Simulation summary

According to HSE06, Mo3Nb3Ge2Si (P-62m, no. 189) has an enthalpy of formation of -0.5 eV atom⁻¹.
According to MACE-MPA-0 (machine-learned potential), NbY2KO6 (R3, no. 146) has an enthalpy of formation of -3.1 eV atom⁻¹.